{"compound": "trigonal InGeAsO₆", "space_group": "P321, #150", "method": "r2SCAN+rVV10", "net moment [μB/atom]": 0.00}
{"compound": "SrTiO2F", "space_group": "Pnma", "method": "r²SCAN", "net moment [μB/atom]": 0.00}
{"compound": "triclinic CdIn₃₀TcSe₄₀S₈", "space_group": "P1, #1", "method": "r2SCAN+rVV10", "net moment [μB/atom]": 0.00}
{"compound": "orthorhombic Ca₃GeO₄(O₂)", "space_group": "Pnma, #62", "method": "r2SCAN+rVV10", "net moment [μB/atom]": 0.00}